DFT results

We ran vdW-DF2 on ScIn3O6 in R-3, #148 and found that its electron band mass is 0.25 m_e.
We ran DFT (PBEsol) on Na2CsP in Pmmn, #59 and found that its electron band mass is 0.12 m_e.
When C10H8ClP3 in P-1 is calculated with r²SCAN+rVV10, the electron band mass is 2.49 m_e.
We ran DFT (PBEsol) on RbAu2PSe4 in I222 and found that its electron band mass is 0.64 m_e.